Task: estimate the PBE+D3(BJ) result for Al$_{4}$Se$_{3}$S in P3m1 (remark: without LO-TO splitting).
Answer: ω$_{max}$(Γ) 471 cm⁻¹